DFT results

With r2SCAN, we obtain for Nb$_6$FePt intermetallic (Pm$\bar{3}$, No. 200) a log moment slope with log volume of 1.41 and a hydrostatic bulk modulus of 196 GPa.
Calculations on C18H18Br2N2O2 (P-1) with r2SCAN+rVV10 yield a quadrupole coupling size (N) of 3.55 MHz, a highest NQR line (N) of 2.98 MHz, a field gradient Vzz (Br) of 72.9 ×10²¹ V/m², a field gradient's asymmetry (Br) of 0.09, a quadrupole coupling size (Br) of 544 MHz and a highest NQR line (Br) of 272 MHz.
Calculations on Cs2AgNiCl6 (I4/mmm) with HSE06 yield a computed least direct gap of 0.80 eV.
With r2SCAN, we obtain for FeRh$_2$Zn intermetallic (P4/mmm, No. 123) a mean Bader charge (Fe) of 0.74 e, a mean Bader charge (Rh) of -0.58 e and a mean Bader charge (Zn) of 0.42 e.
With r2SCAN, we obtain for F6 Ga1 Sb1 (C2/m, No. 12) a field gradient Vzz (Ga) of 0.169 ×10²¹ V/m², a field gradient's asymmetry (Ga) of 0.38, a quadrupole coupling size (Ga) of 0.699 MHz, a highest NQR line (Ga) of 0.358 MHz, a field gradient Vzz (Sb) of 1.02 ×10²¹ V/m² and a field gradient's asymmetry (Sb) of 0.08.
Calculations on YBiO2I2 (P4mm) with r2SCAN+rVV10 shifted to the HSE06 gap yield a refractive index at 589 nm (across c) of 2.60 and a refractive index at 589 nm (along c) of 2.40.
With r2SCAN+rVV10, we obtain for C18H22N2O4 (P-1) a hole mass (at 17° from the normal to the bc plane) of 14 m_e and a hole mass (at 16° from [11−1]) of 21 m_e.
Calculations on GaC$_5$NH$_5$I$_3$ (P$\bar{1}$, No. 2) with r2SCAN+rVV10 yield a mean Bader charge (N) of -1.40 e, a mean Bader charge (H) of 0.10 e, a mean Bader charge (Ga) of 1.21 e, a mean Bader charge (C) of 0.20 e and a mean Bader charge (I) of -0.43 e.
With HSE06, we obtain for RbLiCoO3 (Cmcm) a computed band gap of 1.89 eV.
Calculations on YNi4Sn (Cmmm) with r2SCAN yield a states at Fermi level with spin-orbit coupling of 0.79 per eV per atom.
With r2SCAN+rVV10, we obtain for BaThI$_6$ (barium thorium iodide) (Cc, No. 9) a computed least direct gap of 3.32 eV and a computed band gap with spin-orbit coupling of 3.04 eV.
Calculations on C$_8$H$_7$BrO (Cc, No. 9) with r2SCAN+rVV10 yield a hole mass (at 13° from [10−1]) of 20 m_e and a hole mass (at 30° from the normal to the ab plane) of 33 m_e.
Calculations on HfNiPtZn (I-4m2) with r2SCAN yield a permittivity at 633 nm (ε1) of 5.6 and a permittivity at 633 nm (ε2) of 26.
Calculations on Au$_7$Sn$_2$Ge$_2$ (gold tin germanide) (C2/m, No. 12) with r2SCAN yield a reflectance (450 nm) of 69 %, a reflectance (550 nm) of 75 %, a reflectance (633 nm) of 75 % and a reflectance (650 nm) of 75 %.
Calculations on Pt2Te2Se (R-3m) with r2SCAN+rVV10 yield an electrons per atom (filled shells, Pt 5d) of 8.7, a band centre from the Fermi level (filled shells, Pt 5d) of -3.90 eV, an electrons per atom (filled shells, Te 5s) of 1.9, a band centre from the Fermi level (filled shells, Te 5s) of -11.97 eV, an electrons per atom (filled shells, Te 5p) of 4.0 and a band centre from the Fermi level (filled shells, Te 5p) of -3.94 eV.
Calculations on Ac$_3$ZnFe$_2$O$_9$ (actinium zinc iron oxide) (P$\bar{3}$m1, No. 164) with r2SCAN+U yield a volume of 12.5 Å³/atom.